1. EuSrSb₂As₂ (Pm): LDA+U electronic density of states near the Fermi level (within about 0.2 eV) 0.329 states/eV per atom, maximum spin magnetic moment on a single atom 6.704 Bohr magnetons
2. Sc₃C (P6₃/mcm): HSE12 electronic density of states near the Fermi level (within about 0.2 eV) 0.949 states/eV per atom
3. Pt₇Au (Fm-3m): LAK (remark: doubtful) electronic density of states near the Fermi level (within about 0.2 eV) 1.468 states/eV per atom
4. 1T-TiSe₂ (P-3m1), +3.6% [11-20] uniaxial strain, lateral dimensions fixed: vdW-DF3-opt2 electronic density of states near the Fermi level (within about 0.2 eV) 0.308 states/eV per atom, Fermi velocity averaged over the Fermi surface 3.141 10⁵ m/s, energy relative to the unstrained structure 9.681 meV/atom, σ (uniaxial, tension positive) 3.906 GPa
5. Ti₂InN (R3m): AM05 electronic density of states near the Fermi level (within about 0.2 eV) 0.563 states/eV per atom, Fermi velocity averaged over the Fermi surface 2.701 10⁵ m/s
6. TiGeSi (Imm2): r²SCAN electronic density of states near the Fermi level (within about 0.2 eV) 0.469 states/eV per atom, Fermi velocity averaged over the Fermi surface 6.316 10⁵ m/s, intraband plasma frequency ω_p (isotropic average) 6.201 eV, ρ × λ (directional average) 9.441 10⁻¹⁶ Ω m²
7. NbSi₄C₂Ge₃ (Imm2): r²SCAN electronic density of states near the Fermi level (within about 0.2 eV) 0.403 states/eV per atom
8. RuCd₂ (P4/mmm): HSE (remark: doubtful: the cells may be in different spin or electronic states, so their differences needn't come from the stated change) electronic density of states near the Fermi level (within about 0.2 eV) 0.441 states/eV per atom